Computed values

## clean (100) facet of the cubic polymorph of TaN (distorted structure), surface Ta atom (bonded to 5 N, and to Si of the adsorbate; 0.5 Å below the adsorbate-free surface's top heavy atom; one of 2 alike) beside reacted Si2H6 (split into 2 × SiH3 (on Ta)), coverage = 0.65/nm2
r2SCAN on r2SCAN+rVV10 geometries results
remark: the thin slab distorts; the surface is metastable, as it has a lower form; other products may be lower
Bader charge of Ta (ground state): 1.66 e
Bader charge of Ta (with the core hole, counting its charge): 1.12 e
range of the initial-state Ta 4f7/2 shifts over the like atoms (highest less lowest): 0.16 eV